First-principles data

formula; symmetry; theory; mn* parallel to the (001) plane [m₀]; electron effective mass along the c axis [m₀]
BST50; I4mm; r²SCAN; 0.47; 10